Gd<sub>2</sub>NaTe<sub>3</sub> [C2/m], (10-1) face | DFT-r2SCAN | surface energy γ: 0.36 J/m^2
BeMgTe<sub>2</sub> [I-42d], (110) face | DFT-r2SCAN | surface energy γ: 0.38 J/m^2
Pd<sub>4</sub>Gd<sub>3</sub> [R-3], (11-20) face | DFT-r2SCAN | surface energy γ: 1.22 J/m^2
Pr2Rh2Cu [Cmce], (010) surface | DFT-r2SCAN | surface energy γ: 1.32 J/m^2
rutile TiO<sub>2</sub>, (100) face | DFT-r2SCAN | surface energy γ: 0.92 J/m^2 [experimental value: TiO2 (rutile, P42/mnm): mean surface energy = 2.2 J/m² (surface enthalpy)]
CdAg<sub>2</sub>GeTe<sub>4</sub> [I-4], (102) face | DFT-r2SCAN | surface energy γ: 0.32 J/m^2
Zn<sub>2</sub>CaTe<sub>3</sub> [Cc], (13-3) face | r2SCAN+rVV10 | surface energy γ: 0.39 J/m^2
AlFeNa<sub>2</sub>Si<sub>4</sub>O<sub>12</sub> [C2], (110) face | r2SCAN+U | surface energy γ: 0.90 J/m^2